Computed values

monoclinic ordered Ga0.5Al0.5As [#8] was studied in PET-MAD-S 1.6 (machine-learned potential), where its V/N equals 22.9 Å3/atom. Within rVV10, hexagonal NbRuS4 [#187] is found to have a formation energy of -0.72 eV atom⁻¹. Within r²SCAN, monoclinic CrNaO2 [#12] is found to have a reciprocal of the direction-averaged inverse hole effective mass of 2.449 m₀ and a highest spin magnetic moment among all atomic sites of 2.815 μB. Within PBE+D3(BJ), orthorhombic O2Se [#26] (+2% biaxial strain parallel to (001)) (remark: doubtful) is found to have a CBM effective mass of 0.93 m₀.